First-principles data

## monoclinic Rb₃Pb₂PaSe₆ [C2/m]
r2SCAN+rVV10 results
EFG V_zz (Pb): -2.27 ×10²¹ V/m²
(V_xx − V_yy)/V_zz at the Pb site: 0.55
EFG V_zz (Pa): 8.30 ×10²¹ V/m²
(V_xx − V_yy)/V_zz at the Pa site: 0.13